scandium rhodium nickel silicide ScRhNiSi3 (space group No. 12)
functional: r²SCAN
density of states within about 0.4 eV of the Fermi level: 0.350 states/eV per atom

hafnium tungsten silicide HfWSi (space group No. 62), aluminum dopant on a tungsten site (Al_W), 1/8 substitution
functional: HSE
density of states within about 0.4 eV of the Fermi level: 0.303 states/eV per atom